Computed values

## rubidium tetrachlorocobaltate(001) slab in Pnma, outermost layer Rb, subsurface 2 Cl, pattern: 1 of 2 that end so, from the bulk band edges
r²SCAN+U+rVV10 results
ionization energy: 6.15 eV

## orthorhombic yttrium fluoride, neutral F vacancy (on the site with bonds of Y 2.29, Y 2.30, Y 2.50 Å), neutral charge state, unpaired electrons: 1
DFT-r2SCAN results
remark: not checked against measurements
energy of formation taking half the total energy of an isolated F2 molecule as the reference: 6.91 eV

## Ti2AlC MAX phase, isolated Co solute atom
DFT-r2SCAN results
remark: it replaces Al; with a chemical potential of -0.83 eV for the replaced atom
heat of solution with respect to the pure elemental solute: 1.12 eV

## BaSr4Ti5O15 in P4/mmm, O vacancy, site 2h at 0.5 0.5 0.2, in the growth that favours it most
r²SCAN with HSE06 band edges results
remark: further charges may be stable; The perfect crystal gains by a distortion that a defect or a carrier set off in another calculation, so it is probably unstable at 0 K, and these numbers are for the undistorted form
formation energy in the +2 charge state with the Fermi level at the valence band maximum: -6.59 eV
formation energy in the +1 charge state with the Fermi level at the valence band maximum: -3.31 eV
formation energy in the 0 charge state with the Fermi level at the valence band maximum: -0.02 eV

## Ba2Bi2O7 in Imma, Sn on Bi's site, site 4d at 0.25 0.25 0.75
DFT-HSE06 results
(+/-) charge transition level above the VBM: 0.78 eV
(+/-) charge transition level below the CBM: 0.65 eV

## MgBeSn2P4 in I-4, (110) surface, ending in P over MgSn, from the bulk band edges
DFT-r2SCAN results
ionization energy: 5.20 eV

## aluminum nitride, defect pair of an Al vacancy and Sc replacing Al
DFT-HSE06 results
remark: Sc_Al–v_Al can rearrange into a lower defect; another spin is within 0.1 eV
defect magnetic moment μ in the q = +1 state: 2 μ_B
defect magnetic moment μ in the q = 0 state: 3 μ_B

## tin(II) phenylphosphonate in Cc
r²SCAN+rVV10 results
exfoliation energy (E_exf): 11.2 meV Å⁻²
E_exf: 11 meV/atom
rigid-layer exfoliation energy: 13.6 meV Å⁻²

## CsGaSe3 in P21/c, F on Se's site, site 4e at 0.5 0.67 0.69
r²SCAN+rVV10 with HSE06 band edges results
remark: further charges may be stable
(+/-) charge transition level above the VBM: 1.22 eV
(+/-) charge transition level below the CBM: 1.51 eV

## C8H9CoNO6(010) slab in P-1, outermost layer N, subsurface H
r²SCAN+rVV10 results
surface energy per unit area: 0.27 J/m2

## hexagonal BaAl2O4 in P63, (10-11) surface, ending in O over 2 O, from the bulk band edges
DFT-HSE06 results
ionization energy: 6.90 eV

## Hf4TiN5(100) slab in I4/m, outermost layer HfN, subsurface HfN and TiN
DFT-r2SCAN results
mean of the two principal surface stresses (tension positive): 3.2 N/m

## Cu2MgSiSe2S2(001) slab in C2, outermost layer a half layer of Mg, subsurface Se, from the bulk band edges
DFT-HSE06 results
EA: 3.18 eV

## Zr6GaC4(001) slab in Cmcm, outermost layer Zr, subsurface C
DFT-r2SCAN results
electron work function: 3.19 eV

## β-gallium oxide in C2/m, defect pair of S replacing O and Be replacing Ga
DFT-r2SCAN results
E_bind (positive if bound) for (Be_Ga-S_O)• from Be_Ga′ + S_O••: 1.48 eV
E_bind (positive if bound) for (Be_Ga-S_O)′ from Be_Ga′ + S_O×: 0.42 eV

## Ca5Sb3 in P63/mcm, (0001) surface, ending in Ca3Sb3 over 2 Ca and, on the other side, ending in 2 Ca over Ca3Sb3
r²SCAN+rVV10 results
average surface energy of the two slab faces: 0.72 J/m2
average isotropic surface stress (positive = tensile): 0.2 N/m